Simulation summary

orthorhombic ordered In0.8Ga0.2P0.8Sb0.2 (space group Imm2, orthorhombic) (at 3 GPa) was studied in GFN1-xTB (tight binding), where its lowest zone-center optical phonon frequency (negative if imaginary) equals -36.22 cm-1. KAu2 (space group Imma) was studied in DFT-PBEsol, where its lowest zone-center optical phonon frequency (negative if imaginary) equals 39.98 cm-1. VPbO2 (space group R-3m) (+2% uniaxial strain along [1-100]) was studied in DFT-PBEsol, where its lowest zone-center optical phonon frequency (negative if imaginary) equals 31.51 cm-1. monoclinic Ta5W (space group C2/m, monoclinic) was studied in DFT-PBEsol, where its lowest zone-center optical phonon frequency (negative if imaginary) equals 106.5 cm-1. tetragonal MoCo3 (space group I4/mmm, tetragonal) was studied in SevenNet-0 (machine-learned potential), where its lowest zone-center optical phonon frequency (negative if imaginary) equals 151.9 cm-1. trigonal Mo3SnS6Se2 (space group P3m1, trigonal) was studied in rVV10, where its lowest zone-center optical phonon frequency (negative if imaginary) equals 13.23 cm-1. Within DFT-PBEsol, Fr2CsAgF6 (space group Fm-3m) is found to have a lowest zone-center optical phonon frequency (negative if imaginary) of -44.13 cm-1. chalcopyrite BeSiN2 (space group I-42d, tetragonal) was studied in DFT-r2SCAN, where its lowest zone-center optical phonon frequency (negative if imaginary) equals 457.1 cm-1, its average lattice thermal conductivity at 300 K equals 168.4 W m-1 K-1, its 300 K lattice thermal conductivity (LTC) transverse to the c axis equals 158.4 W m-1 K-1, its phonon thermal conductivity along the c-axis at 300 K equals 188.3 W m-1 K-1 and its directionally averaged lattice thermal conductivity at 300 K without isotope scattering equals 175.9 W m-1 K-1.